Computed values

According to r2SCAN+rVV10, a surface Ru atom (bonded to 9 Ru, and to Cl of the adsorbate; level with the adsorbate-free surface's top heavy atom; one of 6 alike) beside intact adsorbed ZrCl4 on bare Ru(0001) (coverage 0.99 per nm²) has a shortest bond length Ru-Ru of 2.57 Å, a longest bond length Ru-Ru of 2.73 Å and a bond length Ru-Cl (to the adsorbate) of 2.62 Å.